Simulation summary

crystal	symmetry	case	method	result
As4 Cd1 In4 S1	R3m	point defect C(As), site 3a at 0 0 0.75	HSE06	transition level above valence band (0/-1) 0.04 eV; transition level below conduction band (0/-1) 0.44 eV
monoclinic ZrO2	P21/c	point defect Ag(Zr)	r2SCAN with HSE06 band edges	transition level above valence band (-2/-3) 2.94 eV; transition level below conduction band (-2/-3) 2.27 eV